Simulation summary

Task: estimate the LAK on r²SCAN geometries result for an O atom (bonded to 4 Zn; 2.72 Å from the defect) at an O vacancy holding two H (charge 0; as two H on metals; the missing O was bonded to 4 Zn; nearest metals Zn at 1.7 Å, Zn at 2.0 Å, Zn at 2.1 Å, Zn at 2.6 Å and In at 3.1 Å) in amorphous In-Zn oxide (In:Zn = 1:5) (remark: such values missed their lab check; a learned potential made the glass).
Answer: oxygen-17 quadrupolar coupling C_Q -2.03 MHz

Q: What does r2SCAN meta-GGA give for an O atom (bonded to 1 Ga and 3 Zn; 3.36 Å from the defect) at interstitial H (charge +1; as a hydroxyl; nearest metals Zn at 2.4 Å, Zn at 2.5 Å, Zn at 2.5 Å, Zn at 2.7 Å and In at 3.2 Å) in amorphous In-Ga-Zn-O (In:Ga:Zn = 1:1:4) (remark: such values missed their lab check; a learned potential made the glass)?
A: The oxygen-17 quadrupolar coupling C_Q is 3.90 MHz and the EFG asymmetry parameter η is 0.87.

Task: estimate the r2SCAN meta-GGA result for an O atom (bonded to 1 In and 3 Ga at 1.82 to 2.28 Å) in a-InGaO (In:Ga = 1:5) (defect-free quenched configuration #7) (remark: such values missed their lab check; a learned potential made the glass; the sign means little, as η is near 1).
Answer: oxygen-17 quadrupolar coupling C_Q 4.28 MHz and EFG asymmetry parameter η 0.96

Task: estimate the HSE06 on r²SCAN geometries result for an O atom (bonded to 1 Ga and 3 Zn at 1.82 to 2.09 Å) in amorphous In-Ga-Zn-O (In:Ga:Zn = 5:1:6) (defect-free quenched configuration #7) (remark: such values missed their lab check; a learned potential made the glass).
Answer: oxygen-17 quadrupolar coupling C_Q -3.76 MHz

Q: What does LAK on r²SCAN geometries give for an O atom (neighbours Ga at 1.88 Å (which has 5 O), Ga at 1.92 Å (3 O), In at 2.08 Å (5 O); 3.23 Å from the defect) at an O vacancy with one H 3.2 Å away (charge -1; as H on metal; the missing O was bonded to 1 In and 2 Ga; the metals nearest to the vacant site are In at 1.7 Å, Ga at 1.7 Å, Ga at 2.2 Å, Ga at 2.6 Å and Ga at 3.5 Å) in a-InGaO (In:Ga = 1:1) (remark: such values missed their lab check; a learned potential made the glass; metals trap two of the electrons, and in HSE06 such forms are almost never as stable as charge +1; includes a lasting rearrangement of the glass)?
A: The oxygen-17 quadrupolar coupling C_Q is 4.28 MHz and the EFG asymmetry parameter η is 0.45.

Task: estimate the r2SCAN meta-GGA result for an O atom (bonded to 2 In and 1 Ga; 3.61 Å from the defect) at interstitial H (charge -1; as a hydroxyl; nearest metals In at 2.5 Å, In at 2.5 Å, Ga at 2.5 Å, Ga at 2.6 Å and In at 2.6 Å) in amorphous In-Ga oxide (In:Ga = 1:2) (remark: such values missed their lab check; a learned potential made the glass; metals trap two of the electrons, and in HSE06 such forms are almost never as stable as charge +1).
Answer: oxygen-17 quadrupolar coupling C_Q 5.35 MHz and EFG asymmetry parameter η 0.05

Q: What does HSE06 on r²SCAN geometries give for an O atom (bonded to 3 In and 1 Zn; 3.07 Å from the defect) at an O vacancy holding one H (charge -1; as H on metal; the missing O was bonded to 1 In, 1 Ga and 2 Zn; nearest metals Zn at 1.6 Å, Ga at 1.7 Å, Zn at 2.0 Å, In at 2.6 Å and Zn at 3.2 Å) in amorphous In-Ga-Zn-O (In:Ga:Zn = 4:2:3) (remark: such values missed their lab check; a learned potential made the glass; it may ionize in a larger cell; metals trap two of the electrons, and in HSE06 such forms are almost never as stable as charge +1)?
A: The oxygen-17 quadrupolar coupling C_Q is 2.69 MHz.

Q: What does HSE06 on r²SCAN geometries give for an O atom (bonded to 4 Zn; 3.41 Å from the defect) at interstitial H (charge -1; as H on metal; nearest metals Zn at 1.6 Å, Zn at 1.9 Å, In at 2.2 Å, Zn at 3.0 Å and In at 3.4 Å) in amorphous In-Zn oxide (In:Zn = 1:2) (remark: such values missed their lab check; a learned potential made the glass; usually not the lowest form at this charge)?
A: The oxygen-17 quadrupolar coupling C_Q is 3.48 MHz.

Q: What does r2SCAN meta-GGA give for an O atom (bonded to 3 In; 2.82 Å from the defect) at an O vacancy (charge +2; the missing O was bonded to 4 In; nearest metals In at 2.2 Å, In at 2.6 Å, In at 2.7 Å, In at 2.8 Å and In at 3.6 Å) in In2O3 in the amorphous phase (remark: such values missed their lab check; a learned potential made the glass; includes a lasting rearrangement of the glass)?
A: The oxygen-17 quadrupolar coupling C_Q is 6.58 MHz and the EFG asymmetry parameter η is 0.43.

Q: What does LAK on r²SCAN geometries give for an O atom (bonded to 2 In and 1 Ga; 3.34 Å from the defect) at an O vacancy holding one H (charge +1; as H on metal; the missing O was bonded to 3 In and 1 Ga; nearest metals In at 2.1 Å, In at 2.1 Å, Ga at 2.4 Å, In at 2.6 Å and In at 3.6 Å) in amorphous In-Ga oxide (In:Ga = 3:1) (remark: such values missed their lab check; a learned potential made the glass)?
A: The oxygen-17 quadrupolar coupling C_Q is 4.42 MHz.

Task: estimate the r2SCAN meta-GGA result for an O atom (bonded to 2 Ga and 1 Zn; 2.66 Å from the defect) at an O vacancy holding one H (charge +1; as H on metal; the missing O was bonded to 2 Ga and 2 Zn; nearest metals Ga at 2.2 Å, Zn at 2.4 Å, Ga at 2.4 Å, Zn at 2.6 Å and Ga at 3.5 Å) in a-GaZnO (Ga:Zn = 2:1) (remark: such values missed their lab check; a learned potential made the glass).
Answer: oxygen-17 quadrupolar coupling C_Q 5.54 MHz and EFG asymmetry parameter η 0.25

Q: What does LAK on r²SCAN geometries give for an O atom (bonded to 4 Zn; to 3 Zn without the defect; 2.78 Å from the defect) at an O vacancy holding one H (charge -1; as H on metal; the missing O was bonded to 1 Ga and 3 Zn; nearest metals Zn at 1.7 Å, Ga at 1.8 Å, Zn at 2.1 Å, Zn at 2.1 Å and Ga at 3.4 Å) in amorphous In-Ga-Zn oxide (In:Ga:Zn = 1:3:6) (remark: such values missed their lab check; a learned potential made the glass; it may ionize in a larger cell; metals trap two of the electrons, and in HSE06 such forms are almost never as stable as charge +1)?
A: The oxygen-17 quadrupolar coupling C_Q is 1.81 MHz.

Q: What does LAK on r²SCAN geometries give for an O atom (bonded to 3 In; 3.70 Å from the defect) at interstitial H (charge -1; as a hydroxyl; nearest metals In at 2.4 Å, In at 2.5 Å, Zn at 2.6 Å, Zn at 2.8 Å and In at 3.0 Å) in amorphous In-Zn oxide (In:Zn = 1:3) (remark: such values missed their lab check; a learned potential made the glass; it may ionize in a larger cell; metals trap two of the electrons, and in HSE06 such forms are almost never as stable as charge +1)?
A: The oxygen-17 quadrupolar coupling C_Q is 3.52 MHz.

Q: What does r2SCAN meta-GGA give for an O atom (bonded to 1 In and 2 Ga; 3.68 Å from the defect) at an O vacancy with one H 2.1 Å away (charge -1; as H on metal; the missing O was bonded to 1 Ga and 3 Zn; the metals nearest to the vacant site are Ga at 1.7 Å, Zn at 1.8 Å, Zn at 2.0 Å, Zn at 2.6 Å and Zn at 2.7 Å) in a-InGaZnO4 model prepared by cooling at 270 K/ps (remark: such values missed their lab check; a learned potential made the glass; it may ionize in a larger cell; metals trap two of the electrons, and in HSE06 such forms are almost never as stable as charge +1; includes a lasting rearrangement of the glass)?
A: The oxygen-17 quadrupolar coupling C_Q is 4.38 MHz and the EFG asymmetry parameter η is 0.35.

Task: estimate the r2SCAN meta-GGA result for an O atom (bonded to 2 Ga and 1 Zn; 2.93 Å from the defect) at interstitial H (charge -1; as H on metal; nearest metals Ga at 1.6 Å, Zn at 1.7 Å, Zn at 2.7 Å, Ga at 2.7 Å and Ga at 3.2 Å) in a-GaZnO (Ga:Zn = 1:1) (remark: such values missed their lab check; a learned potential made the glass; usually not the lowest form at this charge; includes a lasting rearrangement of the glass).
Answer: oxygen-17 quadrupolar coupling C_Q 4.68 MHz and EFG asymmetry parameter η 0.65

Task: estimate the r2SCAN meta-GGA result for an O atom (bonded to 1 In, 2 Ga and 1 Zn; to 1 In and 3 Ga without the defect; 2.59 Å from the defect) at an O vacancy with one H 3.9 Å away (charge -1; as H on metal; the missing O was bonded to 1 In, 2 Ga and 1 Zn; the metals nearest to the vacant site are Zn at 1.5 Å, Ga at 1.8 Å, Ga at 2.1 Å, Zn at 2.6 Å and In at 3.6 Å) in amorphous In-Ga-Zn-O (In:Ga:Zn = 2:3:1) (remark: such values missed their lab check; a learned potential made the glass; metals trap two of the electrons, and in HSE06 such forms are almost never as stable as charge +1; the sign means little, as η is near 1).
Answer: oxygen-17 quadrupolar coupling C_Q 4.39 MHz and EFG asymmetry parameter η 0.93

Task: estimate the HSE06 on r²SCAN geometries result for an O atom (bonded to 3 In at 2.11 to 2.24 Å) in a-InZnO (In:Zn = 2:1) (defect-free quenched configuration #4) (remark: such values missed their lab check; a learned potential made the glass).
Answer: oxygen-17 quadrupolar coupling C_Q -4.00 MHz

Q: What does r2SCAN meta-GGA give for an O atom (bonded to 3 In and 1 Ga; 2.90 Å from the defect) at an O vacancy holding one H (charge +1; as H on metal; the missing O was bonded to 3 In; nearest metals In at 2.0 Å, In at 2.1 Å, In at 2.3 Å, Zn at 2.8 Å and Ga at 3.3 Å) in amorphous In-Ga-Zn-O (In:Ga:Zn = 3:1:1) (remark: such values missed their lab check; a learned potential made the glass; includes a lasting rearrangement of the glass)?
A: The oxygen-17 quadrupolar coupling C_Q is 3.19 MHz and the EFG asymmetry parameter η is 0.50.

Q: What does r2SCAN meta-GGA give for an O atom (bonded to 1 In, 1 Ga and 1 Zn at 1.84 to 2.00 Å) in amorphous In-Ga-Zn-O (In:Ga:Zn = 1:4:1) (defect-free quenched configuration #6) (remark: such values missed their lab check; a learned potential made the glass)?
A: The oxygen-17 quadrupolar coupling C_Q is 5.35 MHz and the EFG asymmetry parameter η is 0.27.

Q: What does HSE06 on r²SCAN geometries give for an O atom (bonded to 4 In at 2.18 to 2.38 Å) in a-InZnO (In:Zn = 5:1) (defect-free quenched configuration #6) (remark: such values missed their lab check; a learned potential made the glass)?
A: The oxygen-17 quadrupolar coupling C_Q is -2.05 MHz.

Q: What does r2SCAN meta-GGA give for an O atom (bonded to 1 In and 2 Ga; 2.53 Å from the defect) at interstitial H (charge -1; as H on metal; nearest metals Zn at 1.7 Å, Ga at 1.8 Å, In at 2.6 Å, Ga at 3.0 Å and Zn at 3.0 Å) in amorphous In-Ga-Zn-O (In:Ga:Zn = 2:1:3) (remark: such values missed their lab check; a learned potential made the glass; usually not the lowest form at this charge)?
A: The oxygen-17 quadrupolar coupling C_Q is 4.45 MHz and the EFG asymmetry parameter η is 0.15.

Task: estimate the LAK on r²SCAN geometries result for an O atom (bonded to 1 In and 2 Ga; 3.28 Å from the defect) at an O vacancy holding one H (charge -1; as H on metal; the missing O was bonded to 1 In and 2 Zn; nearest metals Zn at 1.8 Å, Zn at 2.0 Å, In at 2.1 Å, In at 3.3 Å and Ga at 3.4 Å) in amorphous In-Ga-Zn-O (In:Ga:Zn = 3:1:2) (remark: such values missed their lab check; a learned potential made the glass; it may ionize in a larger cell; metals trap two of the electrons, and in HSE06 such forms are almost never as stable as charge +1).
Answer: oxygen-17 quadrupolar coupling C_Q 4.83 MHz

Q: What does LAK on r²SCAN geometries give for an O atom (bonded to 1 Ga and 3 Zn; 2.75 Å from the defect) at an O vacancy holding two H (charge 0; as two H on metals; the missing O was bonded to 2 Ga and 1 Zn; nearest metals Zn at 1.7 Å, Ga at 2.3 Å, Ga at 2.3 Å, Zn at 3.4 Å and Ga at 3.4 Å) in a-GaZnO (Ga:Zn = 1:2) (remark: such values missed their lab check; a learned potential made the glass)?
A: The oxygen-17 quadrupolar coupling C_Q is 2.99 MHz.

Q: What does LAK on r²SCAN geometries give for an O atom (bonded to 1 In and 2 Ga; 3.43 Å from the defect) at an O vacancy (charge +2; the missing O was bonded to 2 In and 1 Ga; nearest metals Ga at 2.0 Å, In at 2.4 Å, In at 2.4 Å, Zn at 3.1 Å and Ga at 3.3 Å) in amorphous In-Ga-Zn-O (In:Ga:Zn = 2:1:2) (remark: such values missed their lab check; a learned potential made the glass)?
A: The oxygen-17 quadrupolar coupling C_Q is 4.80 MHz.